Calculated properties

DFT-r2SCAN predicts that the zinc–zirconium anti-site defect pair in cubic Zr3Zn3C in Fd-3m (charge: 0) has a ΔE for site exchange of a nearby atom pair of 3.50 eV.
DFT-r2SCAN predicts that the barium–silicon anti-site defect pair in benitoite-type BaSi4O9 (charge: 0) (remark: ends as another defect, in which an exchanged atom lies far from the site that it was given) has a ΔE for site exchange of a nearby atom pair of 8.22 eV.
DFT-r2SCAN gives the silver–magnesium anti-site defect pair in tetragonal AgMg2AlS4 in I-42m (charge: 0) a ΔE for site exchange of a nearby atom pair of 0.53 eV.
DFT-r2SCAN gives the aluminum–niobium anti-site defect pair in hexagonal Nb4AlC3 in P6_3/mmc (charge: 0) a ΔE for site exchange of a nearby atom pair of 3.23 eV.
DFT-r2SCAN gives Cu and Si on each other's sites in Zr3Cu4Si4 in Immm (charge: 0) a ΔE for site exchange of a nearby atom pair of 1.29 eV.
DFT-r2SCAN gives the bismuth–palladium anti-site defect pair in hexagonal PdBi in P6_3/mmc (charge: 0) a ΔE for site exchange of a nearby atom pair of 2.69 eV.
DFT-r2SCAN gives the tin–titanium anti-site defect pair in orthorhombic Ti3SnC in Cmcm (charge: 0) a ΔE for site exchange of a nearby atom pair of 4.03 eV.
DFT-r2SCAN predicts that Ir and Ru on each other's sites in RuIrO4 in I41md (charge: 0) has a ΔE for site exchange of a nearby atom pair of 0.05 eV.
r2SCAN+U gives the strontium–vanadium anti-site defect pair in orthorhombic SrV3O7 in Pmmn (charge: 0) (remark: ends as another defect, in which an exchanged atom lies far from the site that it was given) a ΔE for site exchange of a nearby atom pair of 2.56 eV.
r2SCAN+rVV10 predicts that P and S on each other's sites in NiPS3 in C2/m (charge: 0) has a ΔE for site exchange of a nearby atom pair of 3.25 eV.
r2SCAN+rVV10 gives the aluminum–gallium anti-site defect pair in tetragonal ordered Ga0.5Al0.5Sb in P-4m2 (charge: 0) a ΔE for site exchange of a nearby atom pair of -0.01 eV.
DFT-r2SCAN predicts that the cobalt–iron anti-site defect pair in tetragonal FeCo3 in P4/mmm (charge: 0) has a ΔE for site exchange of a nearby atom pair of 0.08 eV.
r2SCAN+U predicts that the vanadium–yttrium anti-site defect pair in pyrochlore Y2V2O7 (charge: 0) has a ΔE for site exchange of a nearby atom pair of 2.20 eV.
DFT-r2SCAN predicts that the bismuth–copper anti-site defect pair in hexagonal Zr6CuBi2 in P-62m (charge: 0) has a ΔE for site exchange of a nearby atom pair of 1.55 eV.
DFT-r2SCAN predicts that the iridium–silicon anti-site defect pair in tetragonal LaIrSi3 in I4mm (charge: 0) has a ΔE for site exchange of a nearby atom pair of 1.43 eV.
DFT-r2SCAN gives the oxygen–sulfur anti-site defect pair in triclinic Bi2S6O21 in P-1 (charge: 0) (remark: ends as another defect, in which an exchanged atom lies far from the site that it was given) a ΔE for site exchange of a nearby atom pair of 4.77 eV.
DFT-r2SCAN gives the boron–manganese anti-site defect pair in orthorhombic MnB4 in Pnnm (charge: 0) (remark: ends as another defect, in which an exchanged atom lies far from the site that it was given) a ΔE for site exchange of a nearby atom pair of 5.06 eV.
DFT-r2SCAN gives the magnesium–titanium anti-site defect pair in triclinic Mg4TiN4 in P-1 (charge: 0) a ΔE for site exchange of a nearby atom pair of 1.23 eV.
DFT-r2SCAN gives the silver–palladium anti-site defect pair in triclinic AgPdF6 in P-1 (charge: 0) a ΔE for site exchange of a nearby atom pair of 1.40 eV.
DFT-r2SCAN gives the barium–hafnium anti-site defect pair in α-BaHf(PO4)2 (charge: 0) a ΔE for site exchange of a nearby atom pair of 4.59 eV.
DFT-r2SCAN gives the rubidium–uranium anti-site defect pair in rhombohedral RbUO2(NO3)3 in R-3c (charge: 0) a ΔE for site exchange of a nearby atom pair of 8.57 eV.
DFT-r2SCAN gives N and Y on each other's sites in Y6N5 in C2/m (charge: 0) (remark: ends as another defect, in which an exchanged atom lies far from the site that it was given) a ΔE for site exchange of a nearby atom pair of 10.64 eV.
DFT-r2SCAN gives the iridium–strontium anti-site defect pair in orthorhombic Sr2IrO5 in Pnma (charge: 0) (remark: ends as another defect, in which an exchanged atom lies far from the site that it was given; Another defect let the crystal relax to a form that is 4 meV per atom lower, so the crystal is unstable at 0 K) a ΔE for site exchange of a nearby atom pair of 5.40 eV.
DFT-r2SCAN gives the aluminum–lanthanum anti-site defect pair in Ni3Sn-type La3Al in P6_3/mmc (charge: 0) a ΔE for site exchange of a nearby atom pair of 1.14 eV.